[r²SCAN+rVV10] monoclinic Be₈Se₉ (#15): energy of formation = -0.84 eV per atom
[r2SCAN] triclinic CrSi₁₁O₂₅ (#1): energy of formation = -2.85 eV per atom
[r²SCAN+rVV10] rhombohedral Al₈Cr₇Se₂₀ (#160): energy of formation = -0.87 eV per atom
[r²SCAN+rVV10] hexagonal MgAl₃C₂N (#194): energy of formation = -0.55 eV per atom